Calculated properties

Formula; Case; Functional; Remark; Result
reaction SiN(CH3)2* + H* → HN(CH3)2* + Si* on Ni/Si-terminated NiSi(010) (axes b < a < c); -; harmonic transition-state theory on RPBE//rev-vdW-DF2; "the saddle is only one stage's, and another may be higher; DFT didn't follow the whole path"; "log10 of the forward rate constant in s⁻¹ at 200 °C, per site at unit coverages -2.0; log10 of the forward rate constant in s⁻¹ at 300 °C, per site at unit coverages 0.8; log10 of the forward rate constant in s⁻¹ at 400 °C, per site at unit coverages 2.7; lg(k_rev/s⁻¹) at 300 °C, site-normalised, unit coverages 2.2"
the reaction Si2Cl6* → 2 SiCl3* on Ni-terminated δ-Ni2Si(100) (axes b < a < c) precovered with 3.8 CO per nm²; 1.05 nm² cell; harmonic transition-state theory on optB88-vdW//rev-vdW-DF2; "the same calculation in rev-vdW-DF2 missed its lab check on clean surfaces' barriers; the layer rearranges into a higher form than its reference, and a lower one may exist; DFT didn't follow the whole path; may be too fast, as any rise to the separated fragments isn't counted"; "log10 k_f(200 °C) in s⁻¹ -0.7; log10 k_f(300 °C) in s⁻¹ 1.6; log10 k_f(400 °C) in s⁻¹ 3.2; log10 of the reactive sticking coefficient at 300 °C, neglecting site blocking by the layer -8.1"
reaction AlH3(N(CH3)3)* → AlH2(N(CH3)3)* + H* on Al-terminated RuAl(100) precovered with 13.0 F per nm²; simulation cell of 1.07 nm² in the surface plane; harmonic transition-state theory on r²SCAN+rVV10//rev-vdW-DF2; "the same calculation in rev-vdW-DF2 missed its lab check on clean surfaces' barriers; the layer rearranges into a higher form than its reference, and a lower one may exist; an adsorbed state may be short-lived; the surface itself rearranges; no saddle, as the path falls straight to the products; may be too fast, as any rise to the separated fragments isn't counted"; "log10 k_f(200 °C) in s⁻¹ 12.8; log10 k_f(300 °C) in s⁻¹ 12.7; log10 k_f(400 °C) in s⁻¹ 12.6"
N2O* → N2* + O* on Rh(111) precovered with 1.3 hfac nm⁻²; 1.57 nm² cell, hfac: hexafluoroacetylacetonate; harmonic transition-state theory on optB88-vdW//rev-vdW-DF2; the same calculation in rev-vdW-DF2 missed its lab check on clean surfaces' barriers; "log10 k_f(200 °C) in s⁻¹ 12.5; log10 k_f(300 °C) in s⁻¹ 12.6; log10 k_f(400 °C) in s⁻¹ 12.7; lg(k_rev/s⁻¹) at 300 °C, site-normalised, unit coverages -11.3; log10 of the reactive sticking coefficient at 300 °C, neglecting site blocking by the layer 0.0"